Simulation summary

1. bare Ge(100), with buckled dimers (p(2×2)), band of the symmetric C-H stretch of CH2 bonded to C and N (the higher in wavenumber of 2 such; 2 modes per cell) at the reacting site after the step Hf(NEtMe)4 → Hf(NEtMe)3* + NEtMe*, 1.3 nm² cell: r2SCAN+rVV10 (remark: the product may have lower forms) intensity-weighted average harmonic wavenumber 2971 cm⁻¹, Morse-estimated fundamental ν01 2836 cm⁻¹, vibrational wavenumber in the harmonic approximation with hydrogen exchanged for deuterium 2160 cm⁻¹
2. GaN, nearest-neighbor P_N–B_Ga pair, charge 0, Cs symmetry, local vibrational mode: the 3rd highest of 7, mostly of atoms other than the defect's B, in a phonon gap: HSE06 at r2SCAN's lattice (remark: its lab check passed, but had no case like this) harmonic wavenumber 465 cm⁻¹
3. α-cristobalite SiO2(101) with 4.9 single silanols per nm², band of the O-H stretch of weakly hydrogen-bonded OH bonded to Si (the lower in wavenumber of 2 such; one mode per cell) at the reacting site before the step O-HfCl3* + glycol → O-HfCl2(OCH2CH2OH)* + HCl (earlier: HfCl4 binds at O-H and loses Cl as HCl), 1.6 nm² cell: rev-vdW-DF2 (remark: such values missed their lab check in r2SCAN+rVV10) harmonic wavenumber 3555 cm⁻¹
4. clean Mo(110) surface, band of the up-and-down vibration of H bonded to three Mo (mixed with the in-plane vibration of H bonded to three Mo; the higher in wavenumber of 2 such; one mode per cell) at the reacting site before the step SiH2* → SiH* + H* (earlier: SiH4 dissociates at its bond to H, then the fragment gives H to the face), lateral cell size 1.1 nm²: r2SCAN+rVV10 (remark: such values missed their lab check in r2SCAN+rVV10) harmonic wavenumber 1187 cm⁻¹, vibrational wavenumber in the harmonic approximation with hydrogen exchanged for deuterium 843 cm⁻¹
5. amorphous InGaZnO4 surface with 6.9 OH groups per nm², band of the W-F stretch of F bonded to W (mixed with the bend of OH bonded to two Zn; the lower in wavenumber of 2 such; 2 modes per cell) at the reacting site after the step O-H* + WF6 → O-WF5* + HF, lateral cell size 1.2 nm²: PBEsol (remark: such values missed their lab check in r2SCAN+rVV10; one small patch, and a learned potential made the glass; the product may have lower forms) intensity-weighted average harmonic wavenumber 644 cm⁻¹
6. bare Rh(111), band of the rock of CH3 bonded to O (2 modes per cell) at the reacting site before the step OMe* + H* → MeOH (earlier: MeOH dissociates at a bond to H), 1.0 nm² cell: PBEsol (remark: such values missed their lab check in r2SCAN+rVV10) intensity-weighted average harmonic wavenumber 1104 cm⁻¹
7. ZnO, nearest-neighbor Li_i–Cu_Zn pair, charge +1, C1 symmetry, local vibrational mode: the 2nd highest of 2, mostly of atoms other than the defect's Li, in a phonon gap: r2SCAN (remark: its lab check passed, but had no case like this) harmonic wavenumber 308 cm⁻¹, harmonic vibrational frequency with ¹⁸O substituted for ¹⁶O at an O site 1.88 Å from the defect Li atom 299 cm⁻¹
8. polar orthorhombic HfO2 (Pca2_1), nearest-neighbor O_i–Zr_Hf pair, charge 0, at a 3-fold site of O, C1 symmetry, local vibrational mode: the only one, mainly a stretch of O-O: r2SCAN (remark: its lab check passed, but had no case like this) harmonic wavenumber 951 cm⁻¹, harmonic vibrational frequency with ¹⁸O substituted for ¹⁶O at the defect O atom 923 cm⁻¹, harmonic LVM frequency (¹⁸O instead of ¹⁶O on one atom 1.45 Å away from the defect oxygen) 928 cm⁻¹
9. bare In2O3(111) (bixbyite, Ia-3), band of the Hf-O stretch of O bonded to Hf and two In (one mode per cell) at the reacting site after the step HfCl4 → HfCl3* + Cl*, lateral cell size 1.8 nm²: rev-vdW-DF2 (remark: such values missed their lab check in r2SCAN+rVV10; the product may have lower forms) harmonic wavenumber 557 cm⁻¹
10. diamond (C), nearest-neighbor C_i–Sn_C pair, charge -1, Cs symmetry, local vibrational mode: the 2nd highest of 5 found about its light atoms: HSE06 at r2SCAN's lattice (remark: the defect has a further local mode, which wasn't calculated) harmonic wavenumber 1660 cm⁻¹
11. GaAs, nearest-neighbor Te_As–B_Ga pair, charge +1, C3v symmetry, local vibrational mode: the 2nd highest of 2: r2SCAN harmonic wavenumber 425 cm⁻¹, harmonic vibrational frequency (64-site supercell, single k-point) 431 cm⁻¹, harmonic local-mode frequency with boron-10 substituted for the defect's boron-11 atom 444 cm⁻¹
12. ZnSe, nearest-neighbor In_Zn–Al_Zn pair, charge 0, Cs symmetry, local vibrational mode: the 3rd highest of 3: HSE06 at r2SCAN's lattice harmonic vibrational frequency (64-site supercell, single k-point) 271 cm⁻¹
13. CuAu-I ordered InGaAs2 (P-4m2), nearest-neighbor H_i–S_As pair, In and Ga in alternate (001) planes (the real alloy is mostly random), charge 0, Cs symmetry, local vibrational mode: the 3rd highest of 5, a bend or wag of H across its bond to Ga: r2SCAN harmonic wavenumber 698 cm⁻¹, harmonic vibrational frequency (64-site supercell, single k-point) 703 cm⁻¹, harmonic frequency with the defect's H replaced by D 496 cm⁻¹
14. CaF2 (Fm-3m), O on F's site next to interstitial F, charge -1, C3v symmetry, local vibrational mode: the 2nd highest of 3, 2-fold degenerate: PBEsol at r2SCAN's lattice (remark: may lie within the host's longitudinal optical band) harmonic wavenumber 444 cm⁻¹
15. hydroxylated α-Al2O3(0001) surface with 15.3 bridging OH groups per nm², band of the O-H stretch of OH bonded to two Al (3 modes per cell) at the reacting site after the step O-H* + HfI4 → O-HfI3* + HI, lateral cell size 1.4 nm²: PBEsol (remark: such values missed their lab check in r2SCAN+rVV10; the product may have lower forms) intensity-weighted average harmonic wavenumber 3654 cm⁻¹
16. hydroxylated MgO(111), with 13.1 bridging OH per nm², band of the rock of CH3 bonded to N (the highest in wavenumber of 3 such; 3 modes per cell) at the reacting site after the step O-H* + Hf(NMe2)4 → O-Hf(NMe2)3* + HNMe2, 0.9 nm² cell: r2SCAN+rVV10 (remark: such values missed their lab check in r2SCAN+rVV10; the product may have lower forms) intensity-weighted average harmonic wavenumber 1258 cm⁻¹